Calculated properties

clean m-HfO₂(-111), surface Hf atom (bonded to 6 O, and to O of the adsorbate; 1.3 Å below the adsorbate-free surface's top heavy atom) beside the adsorbed product of the step MoO2Cl2 → MoO2Cl* + Cl*, adsorbed at an areal density of 0.76/nm²
functional: r2SCAN ΔSCF on r2SCAN+rVV10 geometries
remark: its lab check passed, but had no case like this; its calibration, in a metal, may not carry over; the product may have lower forms; less sure for a transition metal in a compound
core-level Hf 4f7/2 binding energy (from the vacuum level of the adsorbate-free surface, calibrated to one measured line): 21.79 eV